First-principles data

Within ωB97M-V//ωB97X-D3(BJ), the reaction MoH(CO)(g) + e⁻ → MoH⁺(g) + CO(g) + 2e⁻ (remark: not checked against measurements) is found to have a thermodynamic energy threshold E_thr at 0 K of 8.33 eV.
A manganese substitutional on nickel (Mn(Ni)) in NiAl (nickel monoaluminide) (space group Pm-3m, #221) was studied in optB86b-vdW on r2SCAN geometries, where its Mn site moment, m(Mn) equals 1.62 μB.
the intermediate in the aqueous cleavage of the Si-F bond of Si(OH)2F-F by OH⁻ (3 further explicit waters, etchant at 1 mol/L, associative path; at this point: adduct) was studied in B3LYP-D4/C-PCM, where its Si-F bond distance (bond to the leaving group) equals 1.738 angstrom.
the reaction IrCp(CO)2* → Ir(cyclo[CCHCHCHCH])(CO)2* + H* on Ir(111) was studied in r2SCAN+rVV10//rev-vdW-DF2 (remark: this method puts whole depositions too far uphill), where its reaction energy for separately adsorbed reactants and products equals -0.44 eV.
A Zn atom (bonded to 4 O and 1 H; to 5 O without the defect; 2.21 Å from the defect) at an O vacancy holding two H (charge 0; as two H on metals; the missing O was bonded to 2 Ga and 1 Zn; nearest metals Zn at 1.9 Å, Ga at 1.9 Å, Ga at 2.1 Å, Ga at 3.0 Å and Ga at 3.1 Å) in amorphous InGaZnO_x (In/Ga/Zn molar ratio 1/1/4) was studied in HSE06 on r2SCAN geometries (remark: such values missed their lab check; a learned potential made the glass; includes a lasting rearrangement of the glass), where its ⁶⁷Zn quadrupole coupling C_Q (eQV_zz/h) equals 20.0 MHz.
Within rev-vdW-DF2, CHCHCHCHCHO(ads) on Co(0001) is found to have a shortest C–Co bond length between adsorbate and surface of 1.94 angstrom, a shortest H–Co bond length between adsorbate and surface of 1.84 angstrom, a shortest O–Co bond length between adsorbate and surface of 1.94 angstrom, a longest carbon-carbon bond length in the adsorbate of 1.45 angstrom, a length of the longest C-H bond within the adsorbed species of 1.16 angstrom and a C–O bond distance in the adsorbate of 1.31 angstrom.
Within r2SCAN+rVV10, rutile TiO2 with 1 Ti replaced by La and 1 by Sb in a supercell of 8 formula units (most stable configuration found, cell and ions fully relaxed, C2 symmetry, ideal rutile axes (a ≤ b)) (remark: not checked against measurements; the rutile cell is partly reconstructed; functionals give different forms of the rutile cell) is found to have a lattice parameter along the a axis of 4.717 angstrom, a unit cell parameter b of 4.717 angstrom, a cell length c of 3.154 angstrom, a volume per formula unit of 34.99 Å³ and a max(abs(α − 90°), abs(β − 90°), abs(γ − 90°)) of 3.6 degrees.
Within ωB97M-V//r2SCAN+rVV10, TiCl4 adsorbed on GaAs(100)-(2×2), ending in As-S pairs (associative (non-dissociative) adsorption at 0.78 nm⁻²) (remark: not checked against measurements) is found to have a binding energy to the surface (negative if bound) of -0.70 eV.
substitutional hydrogen on an oxygen site (H_O) in amorphous Ga2O3 was studied in HSE06 (relaxed in HSE06) (remark: a learned potential made the glass; not checked against measurements; leaves out levels buried in the valence band), where its standard deviation among sites of the filled Kohn-Sham defect level, charge state -1 equals 0.49 eV.
A zinc-on-indium antisite defect (Zn(In)) in InGaZnO4 (IGZO) (space group P2/m, #10) (Ga and Zn ordered in rows, charge +1, spin 1, on the In site with 6 O at a mean 2.19 Å, about Cs symmetry, nucleus: Zn with 6 O at 2.05 to 2.24 Å, part of the defect, 2.09 Å from the atom with the most spin) was studied in DD-PBE0 on HSE06 geometries, where its ⁶⁷Zn quadrupolar coupling constant C_Q equals 12.9 MHz and its N↑ − N↓ in the atom's Voronoi cell equals 0.029 electrons.
the gas-phase dissociative ionization e⁻ + TaCl4(OCH2CF3) → TaCl3(OCH2CF3) + Cl⁺ + 2 e⁻ was studied in r2SCAN-D4//ωB97X-D3(BJ) (remark: not checked against measurements), where its thermodynamic energy threshold E_thr at 0 K equals 17.03 eV.
Within RPBE//r2SCAN+rVV10, the etch step (*Ge)2GeH2 + H(g) → (*Ge)GeH3 + *Ge• (H• breaking the Ge-Ge back bond; once the site has reacted with 1 H2) on Si0.5Ge0.5(100)-(2×1), with one H on each dimer atom (simulation cell with a 1.22 nm² cross-section parallel to the surface) (remark: not checked against measurements; one random arrangement of the alloy) is found to have a product energy with respect to the separated reactants of -1.06 eV.
Within r2SCAN+rVV10, TiN(100), starting from the clean surface, with 2.8 N per nm² each exchanged for 3 Cl (simulation cell with a 0.71 nm² cross-section parallel to the surface) (remark: a rebuilt layer, which a real surface needn't reach) is found to have a WF of 4.64 eV and a Φ(modified) − Φ(unmodified) of 1.84 eV.
Within B2GP-PLYP-D3(BJ)//ωB97X-D3(BJ), the gas-phase dissociative electron attachment e⁻ + CuCl(OH) → CuCl + OH⁻ (remark: not checked against measurements; the double hybrid and the other functionals disagree) is found to have a thermodynamic energy threshold E_thr at 0 K of 0.08 eV.
Ba1 Si2 Zn2 (space group I4/mmm, #139) (r²SCAN geometry) was studied in LAK, where its ballistic-limit conductance per cross-sectional area, current crossing the (001) plane equals 0.194 ×10¹⁵ S/m², its ballistic-limit conductance per cross-sectional area, current crossing the (100) plane equals 0.263 ×10¹⁵ S/m², its ballistic-limit conductance per cross-sectional area, current crossing the (110) plane equals 0.248 ×10¹⁵ S/m², its ballistic-limit conductance per cross-sectional area, current crossing the (101) plane equals 0.256 ×10¹⁵ S/m² and its ballistic-limit conductance per cross-sectional area, current crossing the (111) plane equals 0.247 ×10¹⁵ S/m².
an isolated neutral Pt–Pb atom pair (lowest potential curve found, separated-atom asymptote set to zero) was studied in scalar-relativistic PBE0 (remark: not checked against measurements), where its interatomic potential at 1 Å equals 386.6 eV and its interatomic potential at 1.1 Å equals 247.6 eV.
An O atom (bonded to 2 In and 2 Zn; 2.61 Å from the defect) at interstitial H (charge -1; as H on metal; nearest metals In at 1.8 Å, Zn at 1.9 Å, In at 2.7 Å, Zn at 2.8 Å and Zn at 3.6 Å) in amorphous InGaZnO_x (In/Ga/Zn molar ratio 5/1/3) was studied in LAK on r2SCAN geometries (remark: such values missed their lab check; a learned potential made the glass; usually not the lowest form at this charge), where its ¹⁷O NMR quadrupolar coupling parameter C_Q equals 2.44 MHz.
Within PBEsol + Boltzmann transport with a constant relaxation time, β-ditantalum hydride (space group C222, #21) (structure optimized with r2SCAN, axes chosen so that c > b > a) (remark: the same calculation in r2SCAN missed its lab check on Hall coefficients for a constant mean free path) is found to have an ordinary low-field Hall coefficient R_H for B ∥ a at 295 K (negative for electrons) of 1.33 ×10⁻¹⁰ m³/C, a low-field ordinary Hall constant at 295 K for a field applied along the b direction (positive if hole-like) of 1.14 ×10⁻¹⁰ m³/C, an ordinary Hall coefficient R_0 in the low-field limit (T = 295 K, H ∥ c, negative for electrons) of 0.531 ×10⁻¹⁰ m³/C and an ordinary R_H at 295 K (low-field limit, directional average, negative if electron-like) of 1.00 ×10⁻¹⁰ m³/C.
Within DFT (r2SCAN), an O atom (bonded to 3 In and 1 Ga; 2.85 Å from the defect) at an O vacancy (charge +2; the missing O was bonded to 1 In, 2 Ga and 1 Zn; nearest metals Ga at 2.4 Å, Zn at 2.5 Å, In at 2.5 Å, Ga at 2.8 Å and Ga at 3.6 Å) in amorphous In-Ga-Zn oxide (In:Ga:Zn = 1:2:1) (remark: such values missed their lab check; a learned potential made the glass) is found to have a ¹⁷O NMR quadrupolar coupling parameter C_Q of -2.94 MHz and an EFG asymmetry parameter η of 0.65.
Within DFT (r2SCAN), a Ga atom (bonded to 5 O; 3.98 Å from the defect) at interstitial H (charge +1; as a hydroxyl; nearest metals Ga at 2.5 Å, In at 2.7 Å, Ga at 2.8 Å, In at 3.1 Å and Ga at 3.2 Å) in amorphous In-Ga-Zn oxide (In:Ga:Zn = 1:4:1) (remark: not checked against measurements; a learned potential made the glass; without the cell's charged background, about 0.2 eV higher per unit of positive charge; with the core hole its sign may differ) is found to have an initial-state Ga 1s binding energy relative to the average for gallium in the defect-free film of -0.08 eV and a Ga 1s binding energy shift without final-state effects, relative to the same atom in the absence of the defect of 0.34 eV.
Within scalar-relativistic CCSD(T), the isolated neutral V–V diatomic system (vs. E_cm, classical scattering on the repulsive part of V(r), lowest state found) (remark: not checked against measurements) is found to have a σ_m at 100 eV of 2.82 Å², a σ_m at 300 eV of 1.78 Å², a σ_m at 1000 eV of 0.980 Å² and a σ_m at 3000 eV of 0.478 Å².
Within rev-vdW-DF2, the band of the Ge-O stretch of OH bonded to Ge (2 modes per cell) at the reacting site before the step O-H* + Hf(NEtMe)4 → O-Hf(NEtMe)3* + HNEtMe on Ge(100)-(2×1), with one OH and one H on each dimer, and every OH on the same side of the row (1.3 nm² cell) is found to have a harmonic vibrational frequency (intensity-weighted average) of 612 cm-1.
the gas-phase reaction Cu(hfac)2(OMe2) → Cu(hfac)2 + Me2O (hfac: hexafluoroacetylacetonato) was studied in a collision-limit estimate on ωB97M-V//PBE0-D3(BJ) (remark: not checked against measurements), where its upper-bound log10 k(p→∞) at 200 °C, with k in s⁻¹ equals 11.4 and its upper-bound log10 k(p→∞) at 300 °C, with k in s⁻¹ equals 12.6.
The ligand transfer F* + Hacac → acac* + HF, which hands acac to a top La atom (originally bonded to 9 F) on LaF3(0001) slab (simulation cell with a 1.33 nm² cross-section parallel to the surface) was studied in rev-vdW-DF2//r2SCAN+rVV10 (remark: not checked against measurements; other bonds change too), where its energy of reaction from the isolated reactants to the adsorbed products, without desorption equals -0.36 eV.
gaseous BBrI2 (name: bromodiiodoborane) was studied in ωB97M-V//ωB97X-D3(BJ), where its E(cation, rearranged minimum) − E(cation, neutral geometry) equals -0.30 eV and its ΔE_relax (anion, neutral geometry → anion geometry) equals -0.34 eV.
Within r2SCAN+rVV10, planar-constrained hexagonal h-GaN with 29.2% of the cations replaced by Sc (fully relaxed Ga34Sc14N48 supercell, one special quasi-random structure) is found to have a cell parameter a of 3.433 angstrom and a c-axis length of 4.552 angstrom.
Mg on Si's site in diamond cubic Si (space group Fd-3m) (net spin 2 μB at charge 0 and 1 μB at charge -1) was studied in HISS (remark: the spin is unsure; such values missed their lab check), where its Franck–Condon energy E_FC in final charge state 0, from the ground-state geometry of initial charge state -1 equals 0.17 eV, its Huang–Rhys factor in charge state 0, starting from the geometry of charge state -1 equals 6.4, its ħω_eff, charge state q = 0, along the 0/-1 configuration coordinate equals 26 meV, its Franck–Condon energy E_FC in final charge state -1, from the ground-state geometry of initial charge state 0 equals 0.17 eV, its Huang–Rhys factor in charge state -1, starting from the geometry of charge state 0 equals 5.8 and its ħω_eff, charge state q = -1, along the 0/-1 configuration coordinate equals 29 meV.
The reaction Ru(C6H6)(chd) → C12H13Ru* + H* (by C-H scission; Ru(C6H6)(chd) = (benzene)(1,3-cyclohexadiene)ruthenium) at a full inhibitor layer of butanethiol (bound by BuSH → C4H9S* + ½ H2; 5.7 per nm²) on pristine Ru(0001) (cell footprint 1.57 nm²) was studied in r2SCAN+rVV10 (remark: not checked against measurements; a surface atom is drawn up, over an unknown barrier; from a constrained structure, not a true saddle), where its transition-state level, with the zero of energy at the separated reactants equals 6.87 eV, its activation barrier from the adsorbed state equals 7.43 eV and its transition-state energy difference between the inhibited and uninhibited surfaces (inhibited − uninhibited, each at its best site) equals 9.99 eV.
Within transition-state theory on CCSD(T)//PBE0-D3(BJ), the gas-phase reaction Mg(OMe)2 → MgH(OMe) + HCHO (remark: not checked against measurements; the saddle lies below the separated products) is found to have a log10[k∞(200 °C)/s⁻¹] of -4.3, a log10[k∞(300 °C)/s⁻¹] of -1.0 and a log10[k∞(400 °C)/s⁻¹] of 1.4.
SiCl3 adsorbed on the clean Cu(111) surface (associative (non-dissociative) adsorption at 1.14 nm⁻²) was studied in r2SCAN+rVV10 (remark: this method missed its lab check), where its binding energy to the surface (negative if bound) equals -2.51 eV.
gaseous SnMe3F (name: fluorotrimethyltin) was studied in binary-encounter-Bethe (BEB) theory on Hartree-Fock orbitals with an ωB97M-V threshold (remark: not checked against measurements), where its electron-impact TICS at 12 eV equals 0.504 Å², its electron-impact TICS at 15 eV equals 1.33 Å², its electron-impact TICS at 20 eV equals 4.25 Å², its electron-impact TICS at 30 eV equals 8.56 Å², its electron-impact TICS at 50 eV equals 12.2 Å² and its electron-impact TICS at 70 eV equals 13.1 Å².
Within DFT (r2SCAN), an O atom (bonded to 3 In and 1 Zn at 2.13 to 2.25 Å) in amorphous InGaZnO_x (In/Ga/Zn molar ratio 2/2/1) (no defects, quench #5) (remark: such values missed their lab check; a learned potential made the glass) is found to have a ¹⁷O NMR quadrupolar coupling parameter C_Q of 2.81 MHz and an EFG asymmetry parameter η of 0.81.